Calculated properties

| crystal | system | method | remark | O K-edge XAS peak cross-section (1st of 2 peaks) [Mb] | X-ray absorption cross-section σ at the 2nd of 2 O K-edge peaks [Mb] |
|---|---|---|---|---|---|
| amorphous InGaZnO4 (a-InGaZnO4) | O atom (neighbours Ga at 1.84 Å (which has 4 O), In at 2.11 Å (5 O), In at 2.14 Å (5 O)), defect-free, quenched sample 3, 1 eV broadening, energy scale calibrated to ZnO's measured peak | r²SCAN with half a core hole | not checked against measurements; a learned potential made the glass | 1.12 | 0.65 |